Simulation summary

formula; symmetry; case; method; remark; result
Ga2HfZrP4F2; Imm2; -; DFT (PBEsol); doubtful: the cell and its end members may not have kept one structure; ΔH_mix relative to GaHfP2F (P-6m2) and GaZrP2F (P-6m2) 0.102 meV atom⁻¹
Pb2SSe; P4/mmm; (110) face, 9.0 Å thick layer; MS2; -; E_vac − E_CBM 3.62 eV
MgZnSSe; P3m1; (11-20) face, 6.0 Å thick layer; r2SCAN meta-GGA; -; E_vac − E_VBM 6.29 eV
CdBiO2Cl; P2_1/m; sheet, layer count 1; MACE-MPA-0+D3(BJ) (machine-learned potential); -; formation energy from the elements -1.24 eV/atom
Pb2CGe; R3m; (11-20) face, 4.0 Å thick layer; DFT (PBEsol); -; calculated energy gap 0.48 eV
Ge5C3; Pmm2; -; DFT (PBEsol); -; "a 3.343 angstrom; lattice parameter b 6.987 angstrom; lattice parameter c 4.855 angstrom"
HfPtSSe3; Pm; sheet, layer count 1; DFT-LDA; -; directional harmonic mean hole mass ⟨1/m_h*⟩⁻¹ 0.433 m_0
MgInAlO4; R3m; aluminum-site tin, substitution level 1/4; DFT-LDA; doubtful: it includes the strain energy of another functional's geometry; substitution energy 5.39 eV